DFT results

Task: estimate the r2SCAN+rVV10 with HSE06 band edges result for R-3m KPrS2(10-11) on R-3m Bi2Te2Se(0001), fit 2 (remark: 4f levels left out).
Answer: valence offset (film less substrate) -0.549 eV and conduction offset (film less substrate) 2.23 eV

Q: What does r2SCAN+rVV10 with HSE06 band edges give for P42/nmc Zn3P2(001) on Pnma SrZrO3(101)?
A: The valence offset (film less substrate) is 3.62 eV and the conduction offset (film less substrate) is -0.510 eV.

Q: What does r2SCAN+rVV10 with HSE06 band edges give for SiGe(110)/SiC(110) (F-43m)?
A: The valence offset (film less substrate) is 1.77 eV and the conduction offset (film less substrate) is 0.554 eV.

Q: What does r2SCAN+rVV10 with HSE06 band edges give for LaSeF(0001)/hexagonal MoS₂(0001)?
A: The valence offset (film less substrate) is 0.976 eV and the conduction offset (film less substrate) is 1.98 eV.

Q: What does r2SCAN+rVV10 with HSE06 band edges give for Pnma SrGd2O4(100) on R-3m Al4C3(0001) (remark: 4f levels left out)?
A: The valence offset (film less substrate) is -1.48 eV and the conduction offset (film less substrate) is 1.47 eV.

Task: estimate the r2SCAN+rVV10 with HSE06 band edges result for InSb(110)/MgO(100), lattice match 2.
Answer: valence offset (film less substrate) 2.14 eV and conduction offset (film less substrate) -4.46 eV

Q: What does r2SCAN+rVV10 with HSE06 band edges give for LiF(100)/LaCuOS(001)?
A: The valence offset (film less substrate) is -5.34 eV and the conduction offset (film less substrate) is 3.65 eV.

Q: What does r2SCAN+rVV10 with HSE06 band edges give for Pm-3m SrTiO3(100) on Cmc21 Bi2SiO5(100), fit 2?
A: The valence offset (film less substrate) is -0.110 eV and the conduction offset (film less substrate) is -0.513 eV.